| Formula | Space group | Case | Theory | Remark | Result |
|---|---|---|---|---|---|
| hydroxylated monoclinic HfO2(-111), with 2.3 terminal OH and 2.3 bridging OH per nm² | - | surface O atom (bonded to 2 Hf, and to Sn of the adsorbate; 0.6 Å below the adsorbate-free surface's top heavy atom) beside the adsorbed product of the step O-H* + O-Sn(NMe2)3* → (O)2Sn(NMe2)2* + HNMe2 (earlier: Sn(NMe2)4 binds at O-H and loses NMe2 as HNMe2), coverage 0.76 per nm² | r2SCAN on r2SCAN+rVV10 geometries | the product may have lower forms | O Bader charge (ground state) -1.30 e; Bader atomic charge q(O) in the core-hole final state, hole charge counted -0.79 e |
| corundum (aluminium oxide) | - | Cl substitutional on O complexed with a La substitutional on Al (ClO–LaAl), charge +1, atom: O with 4 Al at 1.89 to 2.13 Å and 1 La at 2.68 Å, 2.7 Å from the defect | DFT (r2SCAN) | - | net Bader charge on O in the ground state -1.66 e; change in O Bader charge relative to the perfect crystal 0.01 e |
| clean anatase TiO₂(101) | - | O atom (bonded to H and C; donating an H bond to O) of intact adsorbed acetic acid, coverage 0.86 × 10¹⁴ cm⁻² | r2SCAN on r2SCAN+rVV10 geometries | - | O Bader charge (ground state) -1.24 e; Bader atomic charge q(O) in the core-hole final state, hole charge counted -0.73 e; gain in QTAIM electron population of the adsorbate due to the core hole (exaggerates the charge transfer) 0.18 |
| (0001) face of hexagonal-phase La₂O₃ after hydroxylation, with OH at an areal density of 10.0 nm⁻² | - | surface O atom (bonded to 4 La; 3.1 Å below the adsorbate-free surface's top heavy atom) beside intact adsorbed HCOOH, coverage 0.83 × 10¹⁴ cm⁻² | r2SCAN on r2SCAN+rVV10 geometries | one of several forms of this termination; the surface is metastable, as it has a lower form; at best metastable, as a reacted form is lower; a bond of the surface opens; a little less sure, as it converged slowly | Bader atomic charge q(O) in the core-hole final state, hole charge counted -0.85 e |
| hydroxyl-covered wurtzite-type ZnO(0001) bearing 5.6 bridge-bonded OH groups per square nanometer | - | surface O atom (bonded to Zn, and to Sn of the adsorbate; 0.6 Å above the adsorbate-free surface's top heavy atom) beside the adsorbed product of the step O-SnCl3* + H2O → O-SnCl2(OH)* + HCl (earlier: SnCl4 binds at O-H and loses Cl as HCl), coverage 0.92 × 10¹⁴ cm⁻² | r2SCAN on r2SCAN+rVV10 geometries | the slab has an unscreened polarization field; the product may have lower forms | O Bader charge (ground state) -1.17 e; Bader atomic charge q(O) in the core-hole final state, hole charge counted -0.73 e |
| hydroxylated monoclinic ZrO₂(1̄11) surface (4.5 bridging OH/nm²) | - | surface O atom (bonded to 3 Zr, and to Ta of the adsorbate; 0.9 Å below the adsorbate-free surface's top heavy atom) beside the adsorbed product of the step O-H* + Ta(NtBu)(NEt2)3 → O-Ta(NtBu)(NEt2)2* + HNEt2, coverage 0.75 × 10¹⁴ cm⁻² | r2SCAN on r2SCAN+rVV10 geometries | the product may have lower forms | O Bader charge (ground state) -1.36 e; Bader atomic charge q(O) in the core-hole final state, hole charge counted -0.85 e |
| α-cristobalite SiO2(101) with 4.9 single silanols per nm² | - | O atom (in C10H24N3O3W; bonded to H and O; accepting 2 H bonds from O, donating an H bond to O) of the adsorbed product of the step O-W(NtBu)2(NMe2)* + O3 → O-W(NtBu)2(NMeCH2-OOOH)* (earlier: W(NtBu)2(NMe2)2 binds at O-H and loses NMe2 as HNMe2), coverage 0.61 per nm² | r2SCAN on r2SCAN+rVV10 geometries | the product may have lower forms; less sure, as electrons probably drifted into a level that the hole pulls down | Bader atomic charge q(O) in the core-hole final state, hole charge counted -0.45 e; gain in QTAIM electron population of the adsorbate due to the core hole (exaggerates the charge transfer) 0.14 |
| α-quartz GeO2 | P3121 | Hf on Ge's site next to a vacancy of Ge, charge 0 | DFT (r2SCAN) | - | Bader effective charge of an individual O atom at a distance of 4.4 Å from the defect center -1.26 e; Bader effective charge of an individual Ge atom at a distance of 5.1 Å from the defect center 2.49 e |